{"compound": "Ti2Pt3", "space_group": "Cmcm", "method": "vdW-DF", "DOS within ~0.2 eV of E_F [states/eV per atom]": 0.645}
{"compound": "Cr4Ga", "space_group": "I4/m", "system": "in the Fe4Ga lattice", "method": "r²SCAN", "DOS within ~0.2 eV of E_F [states/eV per atom]": 1.030}
{"compound": "Mo3Co3Ag2", "space_group": "Pmm2", "method": "PBEsol+DMFT", "maximum PM-phase persistent d-shell moment [Bohr magnetons]": 0.768, "largest instantaneous d-shell magnetic moment [Bohr magnetons]": 1.819, "quasiparticle mass enhancement factor m*/m_b": 1.915}
{"compound": "CrBiTe2", "space_group": "R-3m", "system": "under an applied pressure of 3 GPa", "method": "r²SCAN", "atomic volume [Å³/atom]": 28.3}
{"compound": "ordered La4BiTe2Se0.5S0.5", "space_group": "C2/m", "method": "PET-OMat-S (machine-learned potential)", "atomic volume [Å³/atom]": 33.1}
{"compound": "ordered Cd0.75Mg0.25S0.5Te0.5", "space_group": "Pmm2", "method": "r²SCAN", "electron effective mass m* [m_0]": 0.15}
{"compound": "InSbO2", "space_group": "R-3m", "method": "AM05", "DOS within ~0.2 eV of E_F [states/eV per atom]": 0.158, "⟨v_F⟩ [10⁵ m/s]": 12.13}
{"compound": "CaMg2As2O8", "space_group": "R-3", "method": "r²SCAN", "E_f [eV per atom]": -2.29}
{"compound": "Na2O", "space_group": "Fd-3m", "system": "(111) in-plane biaxial strain of -2%", "method": "r²SCAN0", "calculated smallest direct gap [eV]": 3.213, "strain-induced change in total energy [meV/atom]": 2.099, "average in-plane stress (tensile positive) [GPa]": -0.427}
{"compound": "PtCuAl2", "space_group": "Cmme", "method": "PET-OMat-S (machine-learned potential)", "isotropic shear modulus μ (Hill approximation) [GPa]": 55.19, "E_Hill [GPa]": 147.3, "ν_VRH": 0.334, "polycrystalline longitudinal elastic wave velocity v_l [km s⁻¹]": 4.897, "aggregate shear-wave velocity V_S [km s⁻¹]": 2.445, "θ_D from elastic constants [K]": 338.4}
{"compound": "TaNbN2", "space_group": "P-3m1", "method": "r²SCAN", "E_f [eV per atom]": -1.13}
{"compound": "NiBi2O6", "space_group": "Pnnm", "method": "r²SCAN", "DOS within ~0.4 eV of E_F [states/eV per atom]": 0.273}